TcCsF5 (space group Imma, orthorhombic) by HSE06 -> calculated direct band gap 3.55 eV
SnThI6 (space group P-31c, trigonal) by HSE06 -> calculated direct band gap 2.64 eV, bandgap calculated with spin–orbit coupling (SOC) 2.22 eV, calculated smallest direct gap including spin–orbit coupling (SOC) 2.46 eV
ScFeCsSe3 (space group Cmcm, orthorhombic) by HSE06 -> calculated direct band gap 1.77 eV
C12H10Mn2N4O10 (space group P21/c, monoclinic) by HSE06 -> calculated direct band gap 3.16 eV